Calculated properties

Crystal  System  Functional  Remark  Result
Cd–Os pair (neutral atoms, isolated)  lowest electronic state found, relative to the separate atoms  scalar-relativistic r²SCAN  not checked against measurements  interaction energy at a separation of 0.4 Å 8098.1 eV; interaction energy at a separation of 0.45 Å 5601.0 eV; interaction energy at a separation of 0.5 Å 3988.2 eV; interaction energy at a separation of 0.6 Å 2176.2 eV; interaction energy at a separation of 0.7 Å 1247.4 eV; interaction energy at a separation of 0.8 Å 729.4 eV
K–Ta pair (neutral atoms, isolated)  lowest electronic state found, relative to the separate atoms  scalar-relativistic r²SCAN  not checked against measurements; lacks spin-orbit coupling, which matters here  interaction energy at a separation of 2.8 Å -0.663 eV
an isolated pair of neutral Xe and W atoms  lowest electronic state found, relative to the separate atoms  scalar-relativistic r²SCAN  not checked against measurements; lacks spin-orbit coupling, which matters here  interaction energy at a separation of 2 Å 6.616 eV; interaction energy at a separation of 2.2 Å 3.268 eV; interaction energy at a separation of 2.4 Å 1.454 eV; interaction energy at a separation of 2.6 Å 0.621 eV; interaction energy at a separation of 2.8 Å 0.242 eV; interaction energy at a separation of 3 Å 0.072 eV
Be–W pair (neutral atoms, isolated)  lowest electronic state found, relative to the separate atoms  scalar-relativistic r²SCAN  not checked against measurements; lacks spin-orbit coupling, which matters here  interaction energy at a separation of 1.3 Å 9.891 eV; interaction energy at a separation of 1.4 Å 6.394 eV; interaction energy at a separation of 1.5 Å 4.045 eV; interaction energy at a separation of 1.6 Å 2.464 eV; interaction energy at a separation of 1.8 Å 0.483 eV; interaction energy at a separation of 2 Å -0.928 eV
Ta–Tl pair (neutral atoms, isolated)  lowest electronic state found, relative to the separate atoms  scalar-relativistic CCSD(T)  not checked against measurements  interaction energy at a separation of 0.9 Å 537.3 eV; interaction energy at a separation of 1 Å 333.1 eV; interaction energy at a separation of 1.1 Å 212.2 eV
Kr–Hf pair (neutral atoms, isolated)  lowest electronic state found, relative to the separate atoms  scalar-relativistic ωB97M-V  not checked against measurements; lacks spin-orbit coupling, which matters here  interaction energy at a separation of 1.8 Å 10.45 eV; interaction energy at a separation of 2 Å 5.112 eV; interaction energy at a separation of 2.2 Å 2.558 eV; interaction energy at a separation of 2.4 Å 1.281 eV; interaction energy at a separation of 2.6 Å 0.675 eV; interaction energy at a separation of 2.8 Å 0.380 eV
Ar–Br pair (neutral atoms, isolated)  lowest electronic state found, relative to the separate atoms  scalar-relativistic r²SCAN  not checked against measurements  interaction energy at a separation of 1.8 Å 6.673 eV; interaction energy at a separation of 2 Å 3.241 eV; interaction energy at a separation of 2.2 Å 1.500 eV; interaction energy at a separation of 2.4 Å 0.649 eV; interaction energy at a separation of 2.6 Å 0.251 eV; interaction energy at a separation of 2.8 Å 0.073 eV
an isolated pair of neutral Cl and Br atoms  lowest electronic state found, relative to the separate atoms  scalar-relativistic LDA  not checked against measurements  interaction energy at a separation of 0.5 Å 1162.8 eV; interaction energy at a separation of 0.6 Å 644.6 eV; interaction energy at a separation of 0.7 Å 390.3 eV; interaction energy at a separation of 0.8 Å 252.2 eV; interaction energy at a separation of 0.9 Å 166.3 eV; interaction energy at a separation of 1 Å 109.0 eV
Ag–Bi pair (neutral atoms, isolated)  lowest electronic state found, relative to the separate atoms  scalar-relativistic CCSD(T)  not checked against measurements  interaction energy at a separation of 0.7 Å 1429.6 eV; interaction energy at a separation of 0.8 Å 852.0 eV; interaction energy at a separation of 0.9 Å 527.2 eV; interaction energy at a separation of 1 Å 336.4 eV; interaction energy at a separation of 1.1 Å 219.1 eV
an isolated pair of neutral Zn and Hg atoms  lowest electronic state found, relative to the separate atoms  scalar-relativistic MP2  not checked against measurements  interaction energy at a separation of 1.4 Å 34.41 eV; interaction energy at a separation of 1.5 Å 22.38 eV; interaction energy at a separation of 1.6 Å 14.59 eV; interaction energy at a separation of 1.8 Å 6.227 eV; interaction energy at a separation of 2 Å 2.648 eV; interaction energy at a separation of 2.2 Å 1.106 eV
B–Cs pair (neutral atoms, isolated)  lowest electronic state found, relative to the separate atoms  scalar-relativistic r²SCAN  not checked against measurements; the basis may hold a barely bound electron too tightly  interaction energy at a separation of 0.15 Å 9031.8 eV; interaction energy at a separation of 0.45 Å 819.1 eV
an isolated pair of neutral Be and Nb atoms  lowest electronic state found, relative to the separate atoms  scalar-relativistic Hartree-Fock  not checked against measurements  interaction energy at a separation of 0.8 Å 88.45 eV; interaction energy at a separation of 0.9 Å 55.91 eV; interaction energy at a separation of 1 Å 35.61 eV; interaction energy at a separation of 1.1 Å 23.22 eV; interaction energy at a separation of 1.2 Å 15.78 eV; interaction energy at a separation of 1.3 Å 11.31 eV
an isolated pair of neutral Nb and Sb atoms  lowest electronic state found, relative to the separate atoms  scalar-relativistic CCSD(T)  not checked against measurements  interaction energy at a separation of 1.6 Å 21.35 eV; interaction energy at a separation of 1.8 Å 7.949 eV; interaction energy at a separation of 2 Å 1.206 eV; interaction energy at a separation of 2.2 Å -1.625 eV; interaction energy at a separation of 2.4 Å -2.481 eV
an isolated pair of neutral Cl and K atoms  lowest electronic state found, relative to the separate atoms  scalar-relativistic Hartree-Fock  not checked against measurements  interaction energy at a separation of 0.45 Å 1025.0 eV; interaction energy at a separation of 0.5 Å 775.3 eV; interaction energy at a separation of 0.6 Å 478.4 eV; interaction energy at a separation of 0.7 Å 316.2 eV; interaction energy at a separation of 0.8 Å 213.8 eV; interaction energy at a separation of 0.9 Å 139.9 eV
pair of neutral Ta atoms in vacuum  lowest electronic state found, relative to the separate atoms  scalar-relativistic Hartree-Fock  not checked against measurements; lacks spin-orbit coupling, which matters here  interaction energy at a separation of 1.1 Å 158.1 eV; interaction energy at a separation of 1.2 Å 97.18 eV; interaction energy at a separation of 1.3 Å 60.08 eV; interaction energy at a separation of 1.4 Å 37.19 eV; interaction energy at a separation of 1.5 Å 22.99 eV; interaction energy at a separation of 1.6 Å 14.06 eV
I–Re pair (neutral atoms, isolated)  lowest electronic state found, relative to the separate atoms  scalar-relativistic ωB97M-V  not checked against measurements  interaction energy at a separation of 0.4 Å 8527.5 eV; interaction energy at a separation of 0.45 Å 5912.3 eV; interaction energy at a separation of 0.5 Å 4239.6 eV; interaction energy at a separation of 0.6 Å 2340.1 eV; interaction energy at a separation of 0.7 Å 1347.1 eV; interaction energy at a separation of 0.8 Å 800.2 eV
N–Rb pair (neutral atoms, isolated)  lowest electronic state found, relative to the separate atoms  scalar-relativistic r²SCAN  not checked against measurements  interaction energy at a separation of 0.45 Å 763.8 eV; interaction energy at a separation of 0.5 Å 567.7 eV; interaction energy at a separation of 0.6 Å 332.9 eV; interaction energy at a separation of 0.7 Å 202.2 eV; interaction energy at a separation of 0.8 Å 121.8 eV; interaction energy at a separation of 0.9 Å 72.51 eV
B–Ca pair (neutral atoms, isolated)  lowest electronic state found, relative to the separate atoms  scalar-relativistic ωB97M-V  not checked against measurements  interaction energy at a separation of 1.4 Å 5.958 eV; interaction energy at a separation of 1.5 Å 4.337 eV; interaction energy at a separation of 1.6 Å 3.114 eV; interaction energy at a separation of 1.8 Å 1.173 eV; interaction energy at a separation of 2 Å 0.018 eV; interaction energy at a separation of 2.2 Å -0.437 eV
H–Y pair (neutral atoms, isolated)  lowest electronic state found, relative to the separate atoms  scalar-relativistic Hartree-Fock  not checked against measurements  interaction energy at a separation of 0.25 Å 517.4 eV; interaction energy at a separation of 0.3 Å 357.2 eV; interaction energy at a separation of 0.35 Å 259.5 eV; interaction energy at a separation of 0.4 Å 194.0 eV; interaction energy at a separation of 0.45 Å 147.0 eV; interaction energy at a separation of 0.5 Å 112.1 eV
I–Tl pair (neutral atoms, isolated)  lowest electronic state found, relative to the separate atoms  scalar-relativistic Hartree-Fock  not checked against measurements; lacks spin-orbit coupling, which matters here  interaction energy at a separation of 1.2 Å 158.8 eV; interaction energy at a separation of 1.3 Å 104.7 eV; interaction energy at a separation of 1.4 Å 69.92 eV; interaction energy at a separation of 1.5 Å 47.05 eV; interaction energy at a separation of 1.6 Å 31.69 eV; interaction energy at a separation of 1.8 Å 13.89 eV
Rb–Hf pair (neutral atoms, isolated)  lowest electronic state found, relative to the separate atoms  scalar-relativistic Hartree-Fock  not checked against measurements; lacks spin-orbit coupling, which matters here  interaction energy at a separation of 1.1 Å 152.3 eV; interaction energy at a separation of 1.2 Å 103.1 eV; interaction energy at a separation of 1.3 Å 70.80 eV; interaction energy at a separation of 1.4 Å 49.60 eV; interaction energy at a separation of 1.5 Å 35.32 eV; interaction energy at a separation of 1.6 Å 25.28 eV
P–Zr pair (neutral atoms, isolated)  lowest electronic state found, relative to the separate atoms  scalar-relativistic CCSD(T)  not checked against measurements  interaction energy at a separation of 0.25 Å 6739.6 eV; interaction energy at a separation of 0.3 Å 4397.6 eV; interaction energy at a separation of 0.35 Å 3038.8 eV; interaction energy at a separation of 0.4 Å 2194.7 eV; interaction energy at a separation of 0.45 Å 1600.0 eV; interaction energy at a separation of 0.5 Å 1164.9 eV
an isolated pair of neutral Sn and La atoms  lowest electronic state found, relative to the separate atoms  scalar-relativistic Hartree-Fock  not checked against measurements  interaction energy at a separation of 0.8 Å 776.9 eV; interaction energy at a separation of 0.9 Å 493.9 eV; interaction energy at a separation of 1 Å 318.8 eV; interaction energy at a separation of 1.1 Å 212.0 eV; interaction energy at a separation of 1.2 Å 144.8 eV; interaction energy at a separation of 1.3 Å 101.2 eV
Mg–Zr pair (neutral atoms, isolated)  lowest electronic state found, relative to the separate atoms  scalar-relativistic LDA  not checked against measurements  interaction energy at a separation of 1.1 Å 64.64 eV; interaction energy at a separation of 1.2 Å 43.67 eV; interaction energy at a separation of 1.3 Å 29.55 eV; interaction energy at a separation of 1.4 Å 20.18 eV; interaction energy at a separation of 1.5 Å 13.61 eV; interaction energy at a separation of 1.6 Å 9.322 eV
an isolated pair of neutral Ti and Bi atoms  lowest electronic state found, relative to the separate atoms  scalar-relativistic Hartree-Fock  not checked against measurements; lacks spin-orbit coupling, which matters here  interaction energy at a separation of 1.1 Å 141.6 eV; interaction energy at a separation of 1.2 Å 97.67 eV; interaction energy at a separation of 1.3 Å 67.35 eV; interaction energy at a separation of 1.4 Å 46.81 eV; interaction energy at a separation of 1.5 Å 32.75 eV; interaction energy at a separation of 1.6 Å 22.71 eV
Ag–Ba pair (neutral atoms, isolated)  lowest electronic state found, relative to the separate atoms  scalar-relativistic PBE0  not checked against measurements  interaction energy at a separation of 2.4 Å -0.184 eV; interaction energy at a separation of 2.6 Å -0.900 eV
In–Os pair (neutral atoms, isolated)  lowest electronic state found, relative to the separate atoms  scalar-relativistic PBE0  not checked against measurements; lacks spin-orbit coupling, which matters here  interaction energy at a separation of 1.8 Å 7.806 eV; interaction energy at a separation of 2 Å 1.714 eV; interaction energy at a separation of 2.2 Å -0.925 eV; interaction energy at a separation of 2.4 Å -2.047 eV
Al–Cd pair (neutral atoms, isolated)  lowest electronic state found, relative to the separate atoms  scalar-relativistic Hartree-Fock  not checked against measurements  interaction energy at a separation of 0.2 Å 11150.9 eV; interaction energy at a separation of 0.25 Å 6854.3 eV; interaction energy at a separation of 0.3 Å 4535.9 eV; interaction energy at a separation of 0.35 Å 3167.1 eV; interaction energy at a separation of 0.4 Å 2248.1 eV; interaction energy at a separation of 0.45 Å 1613.6 eV
B–Cl pair (neutral atoms, isolated)  lowest electronic state found, relative to the separate atoms  scalar-relativistic PBE0  not checked against measurements  interaction energy at a separation of 1.3 Å -1.038 eV; interaction energy at a separation of 1.4 Å -3.330 eV
Se–I pair (neutral atoms, isolated)  lowest electronic state found, relative to the separate atoms  scalar-relativistic ωB97M-V  not checked against measurements  interaction energy at a separation of 0.3 Å 10598.8 eV; interaction energy at a separation of 0.35 Å 7214.3 eV; interaction energy at a separation of 0.4 Å 5045.5 eV; interaction energy at a separation of 0.45 Å 3555.7 eV; interaction energy at a separation of 0.5 Å 2588.8 eV; interaction energy at a separation of 0.6 Å 1479.3 eV
F–Zn pair (neutral atoms, isolated)  lowest electronic state found, relative to the separate atoms  scalar-relativistic ωB97M-V  not checked against measurements  interaction energy at a separation of 1 Å 35.55 eV; interaction energy at a separation of 1.1 Å 19.20 eV; interaction energy at a separation of 1.2 Å 9.359 eV; interaction energy at a separation of 1.3 Å 3.564 eV; interaction energy at a separation of 1.4 Å 0.243 eV; interaction energy at a separation of 1.5 Å -1.580 eV
C–Co pair (neutral atoms, isolated)  lowest electronic state found, relative to the separate atoms  scalar-relativistic MP2  not checked against measurements  interaction energy at a separation of 0.35 Å 918.0 eV; interaction energy at a separation of 0.4 Å 656.6 eV; interaction energy at a separation of 0.45 Å 475.7 eV; interaction energy at a separation of 0.5 Å 344.5 eV; interaction energy at a separation of 0.6 Å 177.1 eV; interaction energy at a separation of 0.7 Å 90.16 eV